Simulation summary

r²SCAN+rVV10 predicts that Ba2MnTeSe2 [Pnma] has an electrons per atom (filled shells, Te 5p) of 5.2, a band centre from the valence band top (filled shells, Te 5p) of -1.90 eV, an electrons per atom (filled shells, Se 4p) of 5.3 and a band centre from the valence band top (filled shells, Se 4p) of -1.91 eV.
DFT-r2SCAN gives Li6MnSe4 [P63mc] an electrons per atom (filled shells, Mn 3d) of 5.4, a band centre from the valence band top (filled shells, Mn 3d) of -2.46 eV, an electrons per atom (filled shells, Se 4p) of 5.3 and a band centre from the valence band top (filled shells, Se 4p) of -2.09 eV.
DFT-r2SCAN predicts that hexagonal Ba₂In₆Sn₃ [P6̄2m, No. 189] has an electrons per atom (filled shells, Ba 5p) of 6.0, a band centre from the Fermi level (filled shells, Ba 5p) of -14.35 eV, an electrons per atom (filled shells, In 5s) of 1.3, a band centre from the Fermi level (filled shells, In 5s) of -5.23 eV, an electrons per atom (filled shells, In 5p) of 1.9 and a band centre from the Fermi level (filled shells, In 5p) of -3.50 eV.
DFT-r2SCAN predicts that BaF [R-3m] has an electrons per atom (filled shells, Ba 5p) of 6.0, a band centre from the Fermi level (filled shells, Ba 5p) of -14.70 eV, an electrons per atom (filled shells, F 2p) of 5.7 and a band centre from the Fermi level (filled shells, F 2p) of -7.10 eV.
DFT-r2SCAN predicts that tetragonal YPd₁₅In₄ [P4/mmm, No. 123] has an electrons per atom (filled shells, Y 4d) of 2.0, a band centre from the Fermi level (filled shells, Y 4d) of -2.67 eV, an electrons per atom (filled shells, Pd 4d) of 9.3, a band centre from the Fermi level (filled shells, Pd 4d) of -2.47 eV, an electrons per atom (filled shells, In 5s) of 1.1 and a band centre from the Fermi level (filled shells, In 5s) of -5.85 eV.
r²SCAN+rVV10 predicts that orthorhombic RbPbGaTe₃ [Cmcm, No. 63] has an electrons per atom (filled shells, Rb 4p) of 6.0, a band centre from the valence band top (filled shells, Rb 4p) of -11.52 eV, an electrons per atom (filled shells, Pb 6s) of 1.9, a band centre from the valence band top (filled shells, Pb 6s) of -7.34 eV, an electrons per atom (filled shells, Pb 6p) of 1.8 and an electrons per atom (filled shells, Ga 4s) of 1.2.
DFT-r2SCAN gives BaMg9Zn2 [I41/amd] an electrons per atom (filled shells, Ba 5p) of 6.0, a band centre from the Fermi level (filled shells, Ba 5p) of -13.95 eV, an electrons per atom (filled shells, Zn 3d) of 10 and a band centre from the Fermi level (filled shells, Zn 3d) of -7.41 eV.
r²SCAN+U predicts that CeP5O14 [P1] has an electrons per atom (filled shells, O 2p) of 4.6 and a band centre from the valence band top (filled shells, O 2p) of -5.56 eV.
r²SCAN+U gives trigonal Ba₄CaMn₂O₉ [P321, No. 150] an electrons per atom (filled shells, Ba 5p) of 5.9, a band centre from the valence band top (filled shells, Ba 5p) of -10.55 eV, an electrons per atom (filled shells, Mn 3d) of 4.8, a band centre from the valence band top (filled shells, Mn 3d) of -3.26 eV, an electrons per atom (filled shells, O 2p) of 5.2 and a band centre from the valence band top (filled shells, O 2p) of -1.57 eV.
DFT-r2SCAN predicts that tetragonal Mn₃Pd₄Sn [I4/mmm, No. 139] has an electrons per atom (filled shells, Sn 5p) of 3.0 and a band centre from the Fermi level (filled shells, Sn 5p) of -3.95 eV.
r²SCAN+U predicts that rhombohedral Ca₅Mn₈O₁₃ [R3m, No. 160] has an electrons per atom (filled shells, Mn 3d) of 5.2, a band centre from the valence band top (filled shells, Mn 3d) of -2.55 eV, an electrons per atom (filled shells, O 2p) of 5.3 and a band centre from the valence band top (filled shells, O 2p) of -3.14 eV.
r²SCAN+rVV10 gives monoclinic Ba₃Cu₂Sb₄ [C2/m, No. 12] an electrons per atom (filled shells, Ba 5p) of 6.0, a band centre from the Fermi level (filled shells, Ba 5p) of -13.64 eV, an electrons per atom (filled shells, Cu 3d) of 9.8, a band centre from the Fermi level (filled shells, Cu 3d) of -2.84 eV, an electrons per atom (filled shells, Sb 5s) of 1.8 and a band centre from the Fermi level (filled shells, Sb 5s) of -9.03 eV.
DFT-r2SCAN predicts that orthorhombic LaFe₂In [Pmma, No. 51] has an electrons per atom (filled shells, La 5d) of 2.3, a band centre from the Fermi level (filled shells, La 5d) of -2.06 eV, an electrons per atom (filled shells, La 4f) of 0.2, a band centre from the Fermi level (filled shells, La 4f) of -1.30 eV, an electrons per atom (filled shells, Fe 3d) of 6.7 and a band centre from the Fermi level (filled shells, Fe 3d) of -2.36 eV.
DFT-r2SCAN predicts that cubic ThV₂Al₂₀ [Fd3̄m, No. 227] has an electrons per atom (filled shells, Al 3p) of 2.1 and a band centre from the Fermi level (filled shells, Al 3p) of -4.29 eV.
DFT-r2SCAN gives rhombohedral Cs₂MgZnF₆ [R3̄m, No. 166] an electrons per atom (filled shells, Cs 5p) of 5.9, a band centre from the valence band top (filled shells, Cs 5p) of -4.78 eV, an electrons per atom (filled shells, Zn 3d) of 10, a band centre from the valence band top (filled shells, Zn 3d) of -2.99 eV, an electrons per atom (filled shells, F 2p) of 5.8 and a band centre from the valence band top (filled shells, F 2p) of -1.86 eV.
DFT-r2SCAN gives orthorhombic MgZn₂S₃ [Cmc2₁, No. 36] an electrons per atom (filled shells, Zn 3d) of 10, a band centre from the valence band top (filled shells, Zn 3d) of -5.81 eV, an electrons per atom (filled shells, S 3p) of 5.3 and a band centre from the valence band top (filled shells, S 3p) of -2.13 eV.
r²SCAN+rVV10 gives rhombohedral MgAgBi [R3m, No. 160] an electrons per atom (filled shells, Ag 4d) of 9.9, a band centre from the Fermi level (filled shells, Ag 4d) of -5.29 eV, an electrons per atom (filled shells, Bi 6s) of 1.9, a band centre from the Fermi level (filled shells, Bi 6s) of -10.92 eV, an electrons per atom (filled shells, Bi 6p) of 4.0 and a band centre from the Fermi level (filled shells, Bi 6p) of -2.52 eV.
r²SCAN+U gives orthorhombic WO(PO₄) [P2₁2₁2₁, No. 19] an electrons per atom (filled shells, W 5d) of 3.2, a band centre from the valence band top (filled shells, W 5d) of -5.38 eV, an electrons per atom (filled shells, P 3p) of 1.0, a band centre from the valence band top (filled shells, P 3p) of -7.13 eV, an electrons per atom (filled shells, O 2p) of 5.0 and a band centre from the valence band top (filled shells, O 2p) of -4.82 eV.
DFT-r2SCAN predicts that Y2In3Al3 [Pmmm] has an electrons per atom (filled shells, Al 3p) of 2.0 and a band centre from the Fermi level (filled shells, Al 3p) of -3.20 eV.
r²SCAN+rVV10 gives monoclinic Sr₆As₂PI₃ [C2/m, No. 12] an electrons per atom (filled shells, I 5p) of 5.7 and a band centre from the valence band top (filled shells, I 5p) of -3.70 eV.
DFT-r2SCAN predicts that trigonal Fr₃AmSb₂O₆ [P3̄m1, No. 164] has an electrons per atom (filled shells, Am 6d) of 1.3, a band centre from the valence band top (filled shells, Am 6d) of -4.30 eV, an electrons per atom (filled shells, Am 5f) of 6.2, a band centre from the valence band top (filled shells, Am 5f) of -0.60 eV, an electrons per atom (filled shells, Sb 5s) of 1.3 and a band centre from the valence band top (filled shells, Sb 5s) of -7.83 eV.
DFT-r2SCAN predicts that orthorhombic La₂Pd₃Zn₅ [Ibam, No. 72] has an electrons per atom (filled shells, La 5d) of 2.3, a band centre from the Fermi level (filled shells, La 5d) of -2.40 eV, an electrons per atom (filled shells, La 4f) of 0.2, a band centre from the Fermi level (filled shells, La 4f) of -1.85 eV, an electrons per atom (filled shells, Pd 4d) of 9.5 and a band centre from the Fermi level (filled shells, Pd 4d) of -3.28 eV.
DFT-r2SCAN gives tetragonal Li₂TlNbS₄ [I4̄2m, No. 121] an electrons per atom (filled shells, Tl 6s) of 1.9, a band centre from the valence band top (filled shells, Tl 6s) of -3.77 eV, an electrons per atom (filled shells, Tl 6p) of 0.9, an electrons per atom (filled shells, Nb 4d) of 3.8, an electrons per atom (filled shells, S 3p) of 4.7 and a band centre from the valence band top (filled shells, S 3p) of -2.07 eV.
r²SCAN+rVV10 predicts that C6H6KNaO7 [P-1] has an electrons per atom (filled shells, O 2p) of 4.7 and a band centre from the valence band top (filled shells, O 2p) of -3.03 eV.